Simulation summary

r2SCAN+rVV10 gives KMgBi (P4/nmm) (at 300 kelvin) a κ_L along a in a single 100 nm grain of 2.8 W/mK, a b-axis κ_ph within one 100 nm crystallite of 2.8 W/mK and a single-grain lattice thermal conductivity κ_l (c axis, 100 nm grain) of 0.78 W/mK.
r2SCAN gives Na2PtC2 (P-3m1) (at 300 kelvin) a κ_L along a in a single 100 nm grain of 1.5 W/mK, a b-axis κ_ph within one 100 nm crystallite of 1.5 W/mK and a single-grain lattice thermal conductivity κ_l (c axis, 100 nm grain) of 17 W/mK.
r2SCAN gives MgSO4 (Cmcm) (at 300 K) a κ_L along a in a single 100 nm grain of 10 W/mK, a b-axis κ_ph within one 100 nm crystallite of 5.4 W/mK and a single-grain lattice thermal conductivity κ_l (c axis, 100 nm grain) of 5.7 W/mK.
r2SCAN+U+rVV10 gives molybdenum tribromide (P6_3/mcm) (at 600 kelvin) a κ_L along a in a single 100 nm grain of 0.26 W/mK, a b-axis κ_ph within one 100 nm crystallite of 0.26 W/mK and a single-grain lattice thermal conductivity κ_l (c axis, 100 nm grain) of 3.8 W/mK.
r2SCAN predicts that Ca2HfO4 (Pbam) (at 300 kelvin) has a κ_L along a in a single 100 nm grain of 4.2 W/mK, a b-axis κ_ph within one 100 nm crystallite of 3.9 W/mK and a single-grain lattice thermal conductivity κ_l (c axis, 100 nm grain) of 10 W/mK.
r2SCAN gives stannite Cu2CoSiS4 (at 300 kelvin) a κ_L along a in a single 100 nm grain of 4.3 W/mK, a b-axis κ_ph within one 100 nm crystallite of 4.3 W/mK and a single-grain lattice thermal conductivity κ_l (c axis, 100 nm grain) of 3.1 W/mK.
r2SCAN gives Y4N2Te2S (C2/m) (at 300 kelvin) a κ_L along a in a single 100 nm grain of 2.9 W/mK, a b-axis κ_ph within one 100 nm crystallite of 4.2 W/mK and a single-grain lattice thermal conductivity κ_l (c axis, 100 nm grain) of 2.5 W/mK.
r2SCAN gives Ho2Te4O11 (C2/c) (at 600 kelvin) a κ_L along a in a single 100 nm grain of 1.7 W/mK, a b-axis κ_ph within one 100 nm crystallite of 1.3 W/mK and a single-grain lattice thermal conductivity κ_l (c axis, 100 nm grain) of 1.2 W/mK.
r2SCAN gives LiSrPO4 (P61) (at 300 K) a κ_L along a in a single 100 nm grain of 1.3 W/mK, a b-axis κ_ph within one 100 nm crystallite of 1.3 W/mK and a single-grain lattice thermal conductivity κ_l (c axis, 100 nm grain) of 1.5 W/mK.
r2SCAN+rVV10 predicts that AgBiO2 (P2_1/m) (at 300 kelvin) has a κ_L along a in a single 100 nm grain of 0.87 W/mK, a b-axis κ_ph within one 100 nm crystallite of 4.5 W/mK and a single-grain lattice thermal conductivity κ_l (c axis, 100 nm grain) of 2.9 W/mK.
r2SCAN+rVV10 gives CsTbZnSe3 (Cmcm) (at 600 K) a κ_L along a in a single 100 nm grain of 1.0 W/mK, a b-axis κ_ph within one 100 nm crystallite of 0.30 W/mK and a single-grain lattice thermal conductivity κ_l (c axis, 100 nm grain) of 0.63 W/mK.
r2SCAN gives La4Si2O7S3 (I4_1/amd) (at 600 kelvin) a κ_L along a in a single 100 nm grain of 1.1 W/mK, a b-axis κ_ph within one 100 nm crystallite of 1.1 W/mK and a single-grain lattice thermal conductivity κ_l (c axis, 100 nm grain) of 0.82 W/mK.
r2SCAN predicts that AgCrSnSe4 (Imma) (at 300 kelvin) has a κ_L along a in a single 100 nm grain of 1.6 W/mK, a b-axis κ_ph within one 100 nm crystallite of 1.9 W/mK and a single-grain lattice thermal conductivity κ_l (c axis, 100 nm grain) of 1.5 W/mK.
r2SCAN+rVV10 predicts that potassium thiotellurite (P2_1/c) (at 300 kelvin) has a κ_L along a in a single 100 nm grain of 0.97 W/mK, a b-axis κ_ph within one 100 nm crystallite of 0.51 W/mK and a single-grain lattice thermal conductivity κ_l (c axis, 100 nm grain) of 0.70 W/mK.
r2SCAN+rVV10 predicts that ScPSe2S2 (P-1) (at 600 kelvin) has a κ_L along a in a single 100 nm grain of 1.5 W/mK, a b-axis κ_ph within one 100 nm crystallite of 1.1 W/mK and a single-grain lattice thermal conductivity κ_l (c axis, 100 nm grain) of 0.37 W/mK.
r2SCAN+U gives Mn3Ga2O8 (C2/m) (at 600 kelvin) a κ_L along a in a single 100 nm grain of 3.4 W/mK, a b-axis κ_ph within one 100 nm crystallite of 6.0 W/mK and a single-grain lattice thermal conductivity κ_l (c axis, 100 nm grain) of 3.2 W/mK.
r2SCAN predicts that Sc4OsCl4 (C2/c) (at 300 kelvin) has a κ_L along a in a single 100 nm grain of 1.3 W/mK, a b-axis κ_ph within one 100 nm crystallite of 1.3 W/mK and a single-grain lattice thermal conductivity κ_l (c axis, 100 nm grain) of 3.7 W/mK.
r2SCAN gives Sr4AlTaO8 (Cmmm) (at 600 kelvin) a κ_L along a in a single 100 nm grain of 2.9 W/mK, a b-axis κ_ph within one 100 nm crystallite of 2.3 W/mK and a single-grain lattice thermal conductivity κ_l (c axis, 100 nm grain) of 2.9 W/mK.
r2SCAN gives Cu4TiS4 (I-42m) (at 600 K) a κ_L along a in a single 100 nm grain of 1.3 W/mK, a b-axis κ_ph within one 100 nm crystallite of 1.3 W/mK and a single-grain lattice thermal conductivity κ_l (c axis, 100 nm grain) of 0.98 W/mK.
r2SCAN gives CaScGaS4 (Imma) (at 600 kelvin) a κ_L along a in a single 100 nm grain of 2.5 W/mK, a b-axis κ_ph within one 100 nm crystallite of 2.9 W/mK and a single-grain lattice thermal conductivity κ_l (c axis, 100 nm grain) of 2.8 W/mK.
r2SCAN+rVV10 gives BaUTe4 (C2/m) (at 600 kelvin) (remark: metallic, and in good metals electrons carry most of the heat; the lattice part leaves out scattering by electrons, so may be too high) a κ_L along a in a single 100 nm grain of 0.41 W/mK, a b-axis κ_ph within one 100 nm crystallite of 0.80 W/mK and a single-grain lattice thermal conductivity κ_l (c axis, 100 nm grain) of 0.44 W/mK.
r2SCAN gives CoMn2Ti2S8 (C2/m) (at 600 kelvin) (remark: metallic, and in good metals electrons carry most of the heat; the lattice part leaves out scattering by electrons, so may be too high) a κ_L along a in a single 100 nm grain of 0.87 W/mK, a b-axis κ_ph within one 100 nm crystallite of 1.9 W/mK and a single-grain lattice thermal conductivity κ_l (c axis, 100 nm grain) of 1.1 W/mK.
r2SCAN+rVV10 predicts that SrCuSb (P63/mmc) (at 600 K) has a κ_L along a in a single 100 nm grain of 2.3 W/mK, a b-axis κ_ph within one 100 nm crystallite of 2.3 W/mK and a single-grain lattice thermal conductivity κ_l (c axis, 100 nm grain) of 1.2 W/mK.
r2SCAN+U predicts that beta-manganese dioxide (P4_2/mnm) (at 300 kelvin) has a κ_L along a in a single 100 nm grain of 26 W/mK, a b-axis κ_ph within one 100 nm crystallite of 26 W/mK and a single-grain lattice thermal conductivity κ_l (c axis, 100 nm grain) of 50 W/mK.